Calculated properties

| Compound | Method | Ratio of coherences' conductivity κ_C to total lattice thermal conductivity at 300 K (Boltzmann equation, HSE06) [%] | Lattice thermal conductivity anisotropy ratio κ_max/κ_min at 300 K (BTE, HSE06) | Lowest principal lattice thermal conductivity (LTC) at 300 K from an HSE06 phonon BTE calculation [W/m·K] | avg. phonon linewidth/frequency (300 K, BTE, HSE06) [%] | Directionally averaged HSE06 κ_L at 300 K [W/m·K] |
|---|---|---|---|---|---|---|
| chalcopyrite MgSnAs2 | Boltzmann equation in the hybrid HSE06 | 1.00 | 1.06 | 13.66 | 0.70 | 14.0 |